First-principles data

Ba₂MgSb₂ (Cmc2₁), at the lattice parameters of Ba₂MgBi₂ by DD-r2SCANH → calculated Eg^dir 1.806 eV